Calculated properties

MoCoGe (space group #62) | DFT-r2SCAN | Mo 4d electron count per atom (filled states) 5.4 | occupied Mo 4d band centre relative to EF -2.76 eV | Co 3d electron count per atom (filled states) 7.9 | occupied Co 3d band centre relative to EF -2.09 eV | Ge 4s electron count per atom (filled states) 1.3 | occupied Ge 4s band centre relative to EF -10.16 eV
Tl4USe5 (space group #87) | r2SCAN+rVV10 | average Bader charge of Tl 0.55 e | average Bader charge of U 1.96 e | average Bader charge of Se -0.83 e
CuAg2 (space group I4/mmm) | DFT-r2SCAN | unscreened intraband plasma energy 8.62 eV | minimum principal-axis bare plasma energy ħω_p,min 8.31 eV | Q_LSP (−ε′/ε″) at 633 nm 5.6 | solar-weighted absorptance of an optically thick sample 14 % | visible transmittance T_vis at a film thickness of 10 nm 55 % | spectral width of the hyperbolic regime 0.00 eV
Cs2RuF8 (space group #12) | DFT-r2SCAN | energy above hull (E_hull) 47 meV atom⁻¹ | atomisation energy per atom 3.60 eV per atom | density ρ 3.56 g/cm^3
perovskite RbMnF3 (space group #221) | r2SCAN+U | K/μ 2.05 | longitudinal speed of sound 5.16 km/s | transverse speed of sound 2.80 km/s | average sound velocity 3.13 km/s | Debye temperature TD 375 K | κL,min 0.97 W/m·K; vs expt.: longitudinal speed of sound = 5.115 km/s (perovskite, 300 K, Hill average of measured single-crystal constants, ultrasonic pulse), transverse speed of sound = 2.811 km/s (perovskite (cubic), 295 K, Hill average from single-crystal constants, ultrasonic pulse), Debye temperature = 376.7 K (perovskite (cubic), 300 K, from elastic constants, from room-temperature elastic constants, Hill average, ultrasonic pulse)
SrCuAu2 (space group #166) | DFT-r2SCAN | formation energy per atom -0.5 eV per atom
Y3CuSiS7 (space group #173) | DFT-r2SCAN | ΔE(VB1–VB2) 0.00 eV
InAsSe (space group Pnma) | r2SCAN+rVV10 | electron effective mass parallel to the layers 0.21 m_e | m*_DOS (electrons) 0.42 m_e | NC (300 K) 6.9e+18 cm^-3 | spacing of the two lowest CBs 0.00 eV | hole effective mass 0.60 m_e | hole effective mass parallel to the layers 0.95 m_e
ilmenite-type MnGeO3 (space group R-3) | r2SCAN+U | K/μ 2.64 | longitudinal speed of sound 7.05 km/s | transverse speed of sound 3.54 km/s | average sound velocity 3.97 km/s | Debye temperature TD 540 K | κL,min 1.6 W/m·K; vs expt.: longitudinal speed of sound = 6.96 km/s (ilmenite structure, polycrystal), transverse speed of sound = 3.61 km/s (ilmenite structure, polycrystal); MnGeO3 (orthopyroxene (enstatite type), Pbca): Debye temperature = 230 K (calorimetric, from heat capacity between 15.6 and 29 K)
Co3As (space group #63) | DFT-r2SCAN | optical reflectivity R at 450 nm 58 % | optical reflectivity R at 550 nm 60 % | optical reflectivity R at 633 nm 62 % | optical reflectivity R at 650 nm 63 %
Sc2Co5SnSi2 (space group #127) | DFT-r2SCAN | μ_0M_s 0.20 T | electron spin polarisation at εF 60 %
KLaIn2Br6 (space group #146) | DFT-HSE06 | calculated bandgap 4.0 eV
La2Ni3 (space group #64) | DFT-r2SCAN | La 5d electron count per atom (filled states) 2.5 | occupied La 5d band centre relative to EF -2.37 eV | La 4f electron count per atom (filled states) 0.2 | occupied La 4f band centre relative to EF -1.83 eV | Ni 3d electron count per atom (filled states) 8.8 | occupied Ni 3d band centre relative to EF -1.95 eV
C19H17NS (space group #2) | r2SCAN+rVV10 | average Bader charge of C -0.04 e | average Bader charge of H 0.10 e | average Bader charge of N -1.25 e | average Bader charge of S 0.42 e
Ca2Ag3Al (space group Fmmm) | DFT-r2SCAN | interband contribution to ε2 at 3 eV 3.0 | interband contribution to ε2 at 5 eV 4.5
Mg2AuZn (space group #225) | DFT-r2SCAN | real part of the dielectric function at 633 nm -34 | imaginary part of the dielectric constant at a wavelength of 633 nm 13
MgTi2Pt3 (space group #65) | DFT-r2SCAN | maximum integrated spin magnetization within an atomic sphere 0.74 μB
C16H11Cl2NOS (space group P-1) | r2SCAN+rVV10 | energy above hull (E_hull) 261 meV atom⁻¹ | atomisation energy per atom 5.14 eV per atom | density ρ 1.60 g/cm^3
Ba2CaTe3 (space group #164) | r2SCAN+rVV10 | m*_DOS (electrons) 0.96 m_e | NC (300 K) 2.4e+19 cm^-3 | spacing of the two lowest CBs 1.29 eV | hole effective mass 0.64 m_e | effective hole mass for density of states calculations 0.64 m_e | valence band effective density of states Nv at 300 K 1.3e+19 cm^-3
Ni9RuAl2 (space group #123) | DFT-r2SCAN (remark: metallic, and in good metals electrons carry most of the heat) | K/μ 2.06 | longitudinal speed of sound 6.30 km/s | transverse speed of sound 3.42 km/s | average sound velocity 3.82 km/s | Debye temperature TD 508 K | κL,min 1.5 W/m·K
NaYb(CO3)F2 (space group #62) | DFT-r2SCAN | O 2p electron count per atom (filled states) 4.8 | O 2p-band center vs. VBM (occupied states) -2.86 eV | F 2p electron count per atom (filled states) 5.6 | F 2p-band center vs. VBM (occupied states) -3.28 eV
CdSO3-II (space group #14) | DFT-r2SCAN | mean Cd Bader volume 15.4 Å³ | mean S Bader volume 14.4 Å³ | mean O Bader volume 14.8 Å³
MgTiAgAu (space group #216) | DFT-r2SCAN | average Bader charge of Mg 1.59 e | average Bader charge of Ti 1.42 e | average Bader charge of Ag -1.05 e | average Bader charge of Au -1.96 e
UOBr2 (space group #8) | r2SCAN+rVV10 | hole effective mass along the a axis 3.9 m_e | hole effective mass along the b axis 10 m_e
InTaO4 (space group Pbcn) | DFT-r2SCAN | formation energy per atom -2.5 eV per atom
CrPt12Cu3 (space group #123) | DFT-r2SCAN | total DOS at the Fermi energy calculated with SOC 0.89 per eV per atom | cohesive energy with SOC 4.98 eV per atom
Ca3V2O8 (space group #166) | DFT-r2SCAN | ΔE(VB1–VB2) 0.07 eV
La3Zn3Al8 (space group #71) | DFT-r2SCAN | La 5d electron count per atom (filled states) 2.6 | occupied La 5d band centre relative to EF -2.03 eV | La 4f electron count per atom (filled states) 0.1 | occupied La 4f band centre relative to EF -1.72 eV | Zn 3d electron count per atom (filled states) 9.9 | occupied Zn 3d band centre relative to EF -7.55 eV
Mg2Ni2Cu (space group P4/mbm) | DFT-r2SCAN | magnitude of CQ(Ni) 11.4 MHz | highest zero-field quadrupole resonance frequency of the Ni nuclei 5.71 MHz | principal EFG component Vzz at the Cu site 5.34 ×10²¹ V/m² | ηQ(Cu) 0.00 | magnitude of CQ(Cu) 28.4 MHz | highest zero-field quadrupole resonance frequency of the Cu nuclei 14.2 MHz
V2Ni6Pd (space group C2/m) | DFT-r2SCAN | spectral width of the hyperbolic regime 0.00 eV | average interband ε₂ between 800 and 2500 nm 55
Y3Pd12In (space group P4/mmm) | DFT-r2SCAN | principal EFG component Vzz at the In site -1.52 ×10²¹ V/m² | ηQ(In) 0.00 | magnitude of CQ(In) 28.3 MHz | highest zero-field quadrupole resonance frequency of the In nuclei 4.72 MHz
Na2PtH6 (space group #225) | DFT-r2SCAN | Pt 5d electron count per atom (filled states) 8.8 | Pt 5d-band center vs. VBM (occupied states) -2.24 eV | H 1s electron count per atom (filled states) 1.3 | H 1s-band center vs. VBM (occupied states) -1.86 eV